Simulation summary

formula  symmetry  system  theory  remark  result
P21/c Hf0.5Zr0.5O2 with 6.25% of the cations replaced by Ce  -  ε_xx = ε_yy = -1% referred to the polar phase's (001) plane, this phase's own lowest-energy orientation, one SQS realization, Hf15Zr15Ce2O64  r2SCAN+rVV10  -  effective coordination number of O 3.4; mean bond length of O 2.132 Å
In-Ga-Zn oxide (amorphous, 1:1:4 metal atomic ratio)  -  O atom (bonded to 1 In and 2 Zn; 3.57 Å from the defect) at interstitial H (charge -1; as H on metal; nearest metals Ga at 1.6 Å, Zn at 2.6 Å, Zn at 2.9 Å, Zn at 3.0 Å and Zn at 3.0 Å)  DFT-r2SCAN  such values missed their lab check; a learned potential made the glass; usually not the lowest form at this charge  quadrupole coupling C_Q of ¹⁷O -3.25 MHz; field-gradient asymmetry η 0.71
sapphire (Al2O3)  -  Rh_i defect, overall spin moment 2 μB when the defect charge is +1, 1 μB when it is 0  DD-r2SCAN  such values missed their lab check  emission width at 0 K (electron capture at charge +1) 0.54 eV; emission width at 0 K (hole capture at charge 0) 0.67 eV
gas-phase dissociative ionization e⁻ + GaMe2(dmae) → GaMe2⁺ + dmae + 2 e⁻  -  dmae: 2-dimethylaminoethoxo  r2SCAN-D4//ωB97X-D3(BJ)  not checked against measurements  thermochemical threshold energy at 0 K 10.33 eV
single Al adatom at a B-type step on Al(111) with 50% In in the edge row, at every other site  -  -  RPBE  the adatom is metastable, as it's lower once it enters or rearranges the surface; the added element's arrangement is assumed  energy at the step's foot relative to the terrace -0.449 eV
isolated slab with 5 metal-atom layers built from bulk P21/c Hf0.5Zr0.5O2 in the (-111) orientation  -  hafnium and zirconium occupying alternate planes, 4 H2O added to each face of the 44 Å² cell  r2SCAN on r2SCAN+rVV10 geometries  not checked against measurements; some molecules are loosely bound and turn easily; sensitive to the arrangement of H  magnitude of the difference between its faces' vacuum levels 0.03 eV
the gas-phase dissociation InHFCl⁺ → InHCl + F⁺  -  -  ωB97M-V//ωB97X-D3(BJ)  not checked against measurements  dissociation energy at 0 K 11.27 eV
GaSb  -  C_Sb defect, defect charge -1, concentration 1e20 cm⁻³, carrier-phonon scattering not included  r2SCAN + T-matrix and Boltzmann transport  this method missed its lab check on dopants that give free carriers  lattice thermal conductivity at 300 K (with only the defect's mass change) 26.5 W/(m K)
gas-phase dissociative ionization e⁻ + GeH2Ph → GeHPh⁺ + H + 2 e⁻  -  -  B2GP-PLYP-D3(BJ)//ωB97X-D3(BJ)  not checked against measurements  thermochemical threshold energy at 0 K 10.15 eV
homogeneous gas-phase protolytic reaction between Rh(CH2CHCH2)3 and N2H4 producing Rh(CH2CHCH2)2(NH2NH) and CH3CHCH2  -  -  ωB97X-D3(BJ)  -  activation entropy at 298 K and 1 bar (from separated reactants, singlet path) -179.6 J/(mol K); zero-point contribution to the activation enthalpy (from separated reactants, singlet path) -6.1 kJ/mol
AlN(0001) with 0.75 ML NH2 and 0.25 ML NH3 together capping every top Al atom  -  Cl atom (bonded to Zr; accepting an H bond from N; one of 4 alike) of intact adsorbed ZrCl4, areal coverage of 1.00 per square nanometer  r2SCAN ΔSCF on r2SCAN+rVV10 geometries  not checked against measurements; the slab has an unscreened polarization field  core-level Cl 2p3/2 binding-energy shift (relative to Cl bonded to Zr in gaseous ZrCl4) -4.50 eV; initial-state part of the Cl 2p3/2 shift (relative to Cl bonded to Zr in gaseous ZrCl4) -3.39 eV; final-state (screening) part of the Cl 2p3/2 shift (relative to Cl bonded to Zr in gaseous ZrCl4) -1.11 eV
formation of surface-bound C6H6 and O from adsorbed cyclo[CH(O)CHCHCHCHCH] on Mo(110)  -  -  r2SCAN+rVV10//rev-vdW-DF2  not checked against measurements  reaction energy (each species adsorbed separately) -1.95 eV
single Al atom on freestanding pristine monolayer HfSe2 in the 1T phase  -  -  rev-vdW-DF2 on r2SCAN+rVV10 geometries  the same calculation in r2SCAN+rVV10 missed its lab check  binding energy (at its deepest site, against the free atom, positive if bound) 2.38 eV
TiSi2  Fddd  oxygen diffusing interstitially, a < b < c, along the fastest direction [100], p(H2O) = p(H2) = 1 bar, assuming a dilute solution and no compound formation  r2SCAN+rVV10 + harmonic transition-state theory on rescaled r2SCAN geometries and vibrations  not checked against measurements; reaching this path from the most stable site may cost more  log10 of the permeability in atoms/(m s) (100 °C) -2.6; log10 of the permeability in atoms/(m s) (400 °C) 7.6; log10 of the permeability in atoms/(m s) (800 °C) 12.5
Ru(dmpd)2 adsorbed on Ru(0001)  -  dmpd: 2,4-dimethylpentadienyl  optB88-vdW//rev-vdW-DF2  the same calculation in rev-vdW-DF2 missed its lab check on binding energies  harmonic free energy of adsorption at 10 Pa (200 °C) 0.20 eV; harmonic free energy of adsorption at 10 Pa (300 °C) 0.48 eV; harmonic free energy of adsorption at 10 Pa (400 °C) 0.76 eV
Ta_6 supported on bare W2N(001) with the tetragonal β-Mo2N structure  -  unreacted adsorbed state  DFT-PBEsol  the same calculation in r2SCAN+rVV10 missed its lab check; a larger cell may hold a lower, longer shape; rests on an intact structure that is metastable against reacting with the surface; the surface is metastable, as it has a lower form  energy of the heaped or upright form less the flat-lying form 0.60 eV
B2 YRh  Pm-3m  r2SCAN structure  DFT-r2SCAN  -  product ρλ of resistivity and mean free path (constant mean free path) 14.6 ×10⁻¹⁶ Ω m²
aqueous half-reaction [CrO2F4]²⁻ + 3 H⁺ + 3 e⁻ ⇌ [CrF4(OH)(H2O)]²⁻  -  -  r2SCAN-D4/SMD//B3LYP-D4 with 12 explicit outer waters  the method's mean absolute error on like measurements is 0.30 V  standard reduction potential vs SHE 1.32 V
clean (110) surface of tungsten  -  reaction [C5H7O2]* + MoO2Cl2 → Cl* + [C5H7O2]MoO2Cl* at a full inhibitor layer of acetylacetone (enol) (bound by Hacac → C5H7O2* + ½ H2; 2.7 per nm²), A = 1.48 nm² per cell  r2SCAN+rVV10  not checked against measurements; an unconfirmed saddle; the top may be a constrained point on the way into the layer  transition-state energy (relative to the separated reactants) 0.25 eV; activation barrier (from the adsorbed state) 0.89 eV
amorphous In-Ga-Zn oxide (In:Ga:Zn = 1:4:1)  -  O atom (bonded to 2 Ga and 1 Zn at 1.83 to 1.92 Å), defect-free, quenched sample 1  HSE06 on r2SCAN geometries  such values missed their lab check; a learned potential made the glass  quadrupole coupling C_Q of ¹⁷O 5.01 MHz
reaction cyclo[C(CH2CH3)CH2CH2CHCH]* → EtCpH* + H* on Rh(111)  -  EtCpH: 1-ethylcyclopentadiene  optB88-vdW//rev-vdW-DF2  the same calculation in rev-vdW-DF2 missed its lab check  activation barrier from the adsorbed reactant 0.41 eV
wurtzite-structure GaN with 33.3% of its cation sites occupied by Y  -  (0001)-oriented film at +2% epitaxial strain, biaxial, one Ga32Y16N48 special quasirandom structure, uniform switching through the hexagonal layered (h-BN-type) phase  r2SCAN+rVV10  -  volume per cation site (at the transition state) 25.81 Å³; c/a ratio (at the transition state) 1.432; calculated band gap (at the transition state) 1.70 eV
2×1-reconstructed clean Si(001) surface at +3.0% biaxial in-plane strain  -  reaction SiH2Cl2(g) → SiH2Cl* + Cl* (dissociative adsorption; the two halves go to facing atoms of two dimer rows) at whichever two nearby dimer atoms give the lowest path (bare Si and bare Si), A = 2.51 nm² per surface cell  HSE06-D3(BJ)//r2SCAN+rVV10  not checked against measurements; a bare dimer is flat rather than buckled in some state; its electronic state is in doubt; on this stretched face a flat dimer may be lower; the surface has already gained unpaired spins  adsorption energy before reaction (negative if bound) -0.60 eV
La_Hf–V_O complex at the 180° (100) domain wall in orthorhombic Pca2_1 HfO2  -  with the tetragonal pattern reversed and the polar layers in register, charge +1, defect at (0, 0, 0) and (0.25, -0.25, 0.25) of the non-polar parent's cell, 3-fold O site, one defect per 51 Å² of wall  r2SCAN on r2SCAN+rVV10 geometries  not checked against measurements; the defect's form is only metastable; the wall slides freely from some places; uncorrected for its images' field, which can attract the wall  binding energy to the wall (positive if they attract) 1.501 eV